Simulation summary

DFT-PBEsol run on Rh8Pt, (110) film, about 11 Å thick ({100} on the underlying cubic axes), with Ir for the outermost Rh finished: mean nearest-neighbor separation = 2.638 angstrom, vertical height h between the lowest and highest atoms = 9.422 angstrom, nearest-neighbour separation between a substitutional atom and the host film = 2.615 angstrom
DFT-HSE06 run on orthorhombic Mg₂Cd₂HgTe₅ in #44, (100) surface plane, 9.2 Å film finished: mean nearest-neighbor separation = 2.767 angstrom, distance between the top and bottom atomic planes of the slab = 7.414 angstrom, shortest nearest-neighbor distance = 2.738 angstrom
DFT-HSE06 run on monoclinic MgZn₅O₆ in #12, (100) surface plane, 12.8 Å film finished: mean nearest-neighbor separation = 2.118 angstrom, distance between the top and bottom atomic planes of the slab = 10.69 angstrom, shortest nearest-neighbor distance = 2.104 angstrom
DFT-r2SCAN run on tetragonal LaZnAs₂ in #129, (100) surface plane, 8.1 Å film finished: mean nearest-neighbor separation = 2.631 angstrom, distance between the top and bottom atomic planes of the slab = 7.167 angstrom, shortest nearest-neighbor distance = 2.435 angstrom
DFT-r2SCAN run on Hf4SbAsP2 in P-6m2, (11-20) surface, 5.6 Å film finished: mean nearest-neighbor separation = 2.529 angstrom, distance between the top and bottom atomic planes of the slab = 4.553 angstrom, shortest nearest-neighbor distance = 2.427 angstrom
DFT-r2SCAN run on monoclinic Cd₄S₃Se in #12, (010) surface plane, 9.6 Å film finished: mean nearest-neighbor separation = 2.641 angstrom, distance between the top and bottom atomic planes of the slab = 8.049 angstrom, shortest nearest-neighbor distance = 2.590 angstrom
DFT-r2SCAN run on LaNb2O6 in C2/m, (110) surface, 3.7 Å film finished: mean nearest-neighbor separation = 1.932 angstrom, distance between the top and bottom atomic planes of the slab = 2.379 angstrom, shortest nearest-neighbor distance = 1.842 angstrom
DFT-PBEsol run on triclinic La₆CN₂ in #2, (001) surface plane, 8.3 Å film finished: mean nearest-neighbor separation = 2.440 angstrom, distance between the top and bottom atomic planes of the slab = 5.881 angstrom, shortest nearest-neighbor distance = 2.351 angstrom
DFT-r2SCAN run on monoclinic Rb₂TcCl₂I₄ in #12, (110) surface plane, 18.3 Å film finished: mean nearest-neighbor separation = 2.758 angstrom, distance between the top and bottom atomic planes of the slab = 16.14 angstrom, shortest nearest-neighbor distance = 2.341 angstrom
DFT-HSE06 run on rhombohedral NaAcPo₂ in #166, (112̄0) surface plane, 7.2 Å film finished: mean nearest-neighbor separation = 3.272 angstrom, distance between the top and bottom atomic planes of the slab = 4.955 angstrom, shortest nearest-neighbor distance = 3.225 angstrom
DFT-r2SCAN run on orthorhombic SrMg₅In₆ in #65, (010) surface plane, 21.2 Å film finished: mean nearest-neighbor separation = 3.126 angstrom, distance between the top and bottom atomic planes of the slab = 19.23 angstrom, shortest nearest-neighbor distance = 3.054 angstrom
DFT-HSE06 run on YTaN2O in Pnma, (001) surface, 11.0 Å film finished: mean nearest-neighbor separation = 2.018 angstrom, distance between the top and bottom atomic planes of the slab = 10.07 angstrom, shortest nearest-neighbor distance = 1.866 angstrom
DFT-r2SCAN run on YNi2Zn in Pmma, (001) surface, 13.0 Å film finished: mean nearest-neighbor separation = 2.488 angstrom, distance between the top and bottom atomic planes of the slab = 10.85 angstrom, shortest nearest-neighbor distance = 2.410 angstrom
DFT-r2SCAN run on trigonal NiAl₅ in #164, (101̄0) surface plane, 9.8 Å film finished: mean nearest-neighbor separation = 2.561 angstrom, distance between the top and bottom atomic planes of the slab = 9.410 angstrom, shortest nearest-neighbor distance = 2.349 angstrom
DFT-PBEsol run on orthorhombic Ni₃Cu in #44, (100) surface plane, 6.1 Å film finished: mean nearest-neighbor separation = 2.375 angstrom, distance between the top and bottom atomic planes of the slab = 4.900 angstrom, shortest nearest-neighbor distance = 2.334 angstrom
DFT-PBEsol run on hexagonal Cr₄InAlC₂ in #187, (112̄0) surface plane, 4.3 Å film finished: mean nearest-neighbor separation = 2.075 angstrom, distance between the top and bottom atomic planes of the slab = 3.280 angstrom, shortest nearest-neighbor distance = 1.844 angstrom
DFT-PBEsol run on ScZrBi, (001) film, about 8 Å thick (on the ordered crystal's own axes), with Lu for the outermost Sc finished: mean nearest-neighbor separation = 2.989 angstrom, vertical height h between the lowest and highest atoms = 4.967 angstrom, nearest-neighbour separation between a substitutional atom and the host film = 2.989 angstrom
DFT-PBEsol run on WPd₄, film, in (001) orientation,, about 8 Å thick, with Pt for the outermost Pd finished: mean nearest-neighbor separation = 2.602 angstrom, vertical height h between the lowest and highest atoms = 5.772 angstrom, nearest-neighbour separation between a substitutional atom and the host film = 2.620 angstrom
DFT-r2SCAN run on tetragonal Y₄Ag₃Zn in #123, (110) surface plane, 10.1 Å film finished: mean nearest-neighbor separation = 3.009 angstrom, distance between the top and bottom atomic planes of the slab = 7.756 angstrom, shortest nearest-neighbor distance = 2.985 angstrom
DFT-r2SCAN run on monoclinic Sc₃AsSe₂ in #12, (010) surface plane, 5.7 Å film finished: mean nearest-neighbor separation = 2.672 angstrom, distance between the top and bottom atomic planes of the slab = 4.130 angstrom, shortest nearest-neighbor distance = 2.594 angstrom
DFT-r2SCAN run on orthorhombic ZrGe in #63, (010) surface plane, 5.0 Å film finished: mean nearest-neighbor separation = 2.721 angstrom, distance between the top and bottom atomic planes of the slab = 2.406 angstrom, shortest nearest-neighbor distance = 2.721 angstrom
DFT-r2SCAN run on hexagonal Y₂AsSb in #194, (112̄0) surface plane, 8.3 Å film finished: mean nearest-neighbor separation = 2.865 angstrom, distance between the top and bottom atomic planes of the slab = 6.675 angstrom, shortest nearest-neighbor distance = 2.817 angstrom
DFT-r2SCAN run on Sc5As4S in I4/m, (110) surface, 12.0 Å film finished: mean nearest-neighbor separation = 2.614 angstrom, distance between the top and bottom atomic planes of the slab = 11.12 angstrom, shortest nearest-neighbor distance = 2.522 angstrom
DFT-r2SCAN run on trigonal BaIrAlO₆ in #149, (112̄0) surface plane, 5.1 Å film finished: mean nearest-neighbor separation = 1.894 angstrom, distance between the top and bottom atomic planes of the slab = 6.519 angstrom, shortest nearest-neighbor distance = 1.688 angstrom
DFT-r2SCAN run on BaYBi in I4/mmm, (100) surface, 7.3 Å film finished: mean nearest-neighbor separation = 3.412 angstrom, distance between the top and bottom atomic planes of the slab = 5.369 angstrom, shortest nearest-neighbor distance = 3.222 angstrom
DFT-r2SCAN run on orthorhombic AgCu₃ in #74, (001) surface plane, 7.4 Å film finished: mean nearest-neighbor separation = 2.521 angstrom, distance between the top and bottom atomic planes of the slab = 5.612 angstrom, shortest nearest-neighbor distance = 2.466 angstrom
DFT-PBEsol run on NbCrP in P-62m, (10-10) surface, 22.1 Å film finished: mean nearest-neighbor separation = 2.406 angstrom, distance between the top and bottom atomic planes of the slab = 20.68 angstrom, shortest nearest-neighbor distance = 2.270 angstrom
DFT-r2SCAN run on tetragonal MoRh₃Zn₂ in #123, (101) surface plane, 8.2 Å film finished: mean nearest-neighbor separation = 2.552 angstrom, distance between the top and bottom atomic planes of the slab = 7.417 angstrom, shortest nearest-neighbor distance = 2.521 angstrom
DFT-r2SCAN run on monoclinic Ca₃Pd₂Au₇ in #12, (100) surface plane, 9.0 Å film finished: mean nearest-neighbor separation = 2.803 angstrom, distance between the top and bottom atomic planes of the slab = 7.391 angstrom, shortest nearest-neighbor distance = 2.628 angstrom
r²SCAN+D3(BJ) run on monoclinic Hf₂ZrSnS₈ in #12, freestanding sheet, 1 layer finished: mean nearest-neighbor separation = 2.541 angstrom, vertical height h between the lowest and highest atoms = 3.051 angstrom, length of lattice vector a = 3.650 angstrom, cell length b = 12.70 angstrom
DFT-HSE06 run on monoclinic BaWN₃ in #12, (001) surface plane, 12.4 Å film finished: mean nearest-neighbor separation = 1.904 angstrom, distance between the top and bottom atomic planes of the slab = 10.85 angstrom, shortest nearest-neighbor distance = 1.365 angstrom
DFT-PBEsol run on La₂AuCu, film, in (110) orientation,, about 8 Å thick (on the ordered crystal's own axes), with Ag for the outermost Au finished: mean nearest-neighbor separation = 2.854 angstrom, vertical height h between the lowest and highest atoms = 7.149 angstrom, nearest-neighbour separation between a substitutional atom and the host film = 2.633 angstrom